r²SCAN+rVV10 predicts that Bi2InS4I (C2/m, No. 12) has a conduction-band effective mass of 0.36 m0. r²SCAN+rVV10 predicts that Na5Br4Cl (Immm) has a conduction-band effective mass of 0.34 m0. r²SCAN predicts that LiGaSnO4 (Imma) has a conduction-band effective mass of 0.35 m0. r²SCAN+U predicts that Ca2MnNb2O8 (C2/c, No. 15) has a conduction-band effective mass of 9.00 m0. r²SCAN predicts that Zn3V2O8 (C2/c, No. 15) has a conduction-band effective mass of 3.90 m0. r²SCAN+rVV10 predicts that PbGa2I2Br2 (C2/m, No. 12) has a conduction-band effective mass of 0.50 m0. r²SCAN+rVV10 gives Rb3Sb2Br9 (P-3m1) a conduction-band effective mass of 0.41 m0. r²SCAN+rVV10 predicts that MnS2 (P-3m1) has a conduction-band effective mass of 1.10 m0. r²SCAN gives Na3Bi2InS6 (C2/m, No. 12) a conduction-band effective mass of 0.54 m0. r²SCAN+rVV10 gives Li3RaSb2 (C2/m, No. 12) a conduction-band effective mass of 0.50 m0. r²SCAN+rVV10 predicts that TbHICl (R3m, No. 160) has a conduction-band effective mass of 1.30 m0. r²SCAN gives TeSe3O9 (Cc) a conduction-band effective mass of 3.10 m0.